First-principles data

According to DFT (PBEsol), the point defect V<sub>O</sub>[0] in pyrochlore yttrium pyrogermanate (Fd-3m, cubic) has a change in total supercell magnetisation on introducing a vacancy of 0.00 μB.
At the r2SCAN meta-GGA level, the point defect V<sub>In</sub>[0] in LaPtIn<sub>2</sub> (Cmcm, orthorhombic) shows a change in total supercell magnetisation on introducing a vacancy of 0.00 μB.
At the r2SCAN+rVV10 level, the point defect V<sub>Ba</sub>[0] in Ba<sub>5</sub>Sb<sub>2</sub>O<sub>2</sub> (P4/mmm, tetragonal) shows a change in total supercell magnetisation on introducing a vacancy of 0.00 μB.
At the r2SCAN meta-GGA level, the point defect V<sub>N</sub>[0] in LaYN<sub>2</sub> (Pna2<sub>1</sub>, orthorhombic) shows a change in total supercell magnetisation on introducing a vacancy of 1 μB.